{"compound": "MgS", "space_group": "F-43m", "method": "PBEsol", "calculated minimum vertical band gap [eV]": 3.330}
{"compound": "GaAlO3", "space_group": "R-3", "system": "-1.2% biaxial strain in the (10-10) plane", "method": "MACE-MPA-0 (machine-learned potential)", "strain energy per atom [meV/atom]": 3.433, "mean in-plane normal stress in the tension-positive convention [GPa]": -4.949}